Calculated properties

V11Mo (Immm) / DFT-r2SCAN / magnetic moment per atom: 0.09 μB per atom